B<sub>2</sub>FeNi [Pmc2<sub>1</sub>], -2.25% uniaxial strain along [100] / GGA-PBE (remark: doubtful) / DOS near E<sub>F</sub> (about ±0.2 eV): 0.384 states/eV per atom